First-principles data

With r2SCAN+rVV10, we obtain for amorphous Si$_{0.49}$Al$_{0.34}$Mg$_{0.17}$O$_{1.66}$ (remark: a learned potential made the glass) an electronic dielectric constant of 2.47 and a static dielectric constant of 5.98.
Calculations on amorphous Hf52Lu35Al13 oxide with r2SCAN+rVV10 (remark: a learned potential made the glass) yield a density of 8.724 g/cm³, a Young's modulus of 142.345 GPa, a mean coordination of the cations of 6.027, a mean bond length of 2.119 Å and a formation energy of -3.697 eV/atom.
Calculations on Mg on La's site in amorphous La2Hf2O7 (mean over sites) with hybrid DFT (HSE06) (remark: this method missed its lab check; a learned potential made the glass) yield a vertical level above valence band (charge 0 to -1) of 2.72 eV and a vertical level below conduction band (charge 0 to -1) of 2.62 eV.
Calculations on amorphous LaO$_{x}$N$_{y}$ (N/(N+O) = 0.21) with r2SCAN+rVV10 (remark: a learned potential made the glass) yield a mean Born charge (La) of 3.93 e, a mean Born charge (N) of -3.44 e and a mean Born charge (O) of -2.75 e.
With DFT (r2SCAN), we obtain for B$_{17}$Ni$_{83}$ glass (remark: a learned potential made the glass) a density of 8.56 g/cm³.
With r2SCAN+rVV10, we obtain for amorphous Ta$_{0.9}$Pb$_{0.1}$O$_{2.35}$ (remark: a learned potential made the glass; this method failed its lab check; its conductivities tend to be low) a Allen-Feldman thermal conductivity at 300 K of 0.617 W/(m K) and a thermal diffusivity at 300 K of 0.291 mm²/s.
Calculations on amorphous La$_{0.59}$Si$_{0.3}$Al$_{0.11}$O$_{1.65}$ with r2SCAN+rVV10 (remark: a learned potential made the glass) yield a harmonic heat capacity (500 K) of 0.482 J/(g K) and a harmonic heat capacity (600 K) of 0.500 J/(g K).
With r2SCAN+rVV10, we obtain for amorphous C$_{0.63}$Si$_{0.37}$ (2.143 g/cc) (remark: a learned potential made the glass) a Cahill-Pohl minimum thermal conductivity at 300 K of 1.4 W/(m K), a Cahill-Pohl minimum thermal conductivity at high temperature of 1.9 W/(m K), a longitudinal speed of sound of 9.14 km/s and a transverse speed of sound of 5.48 km/s.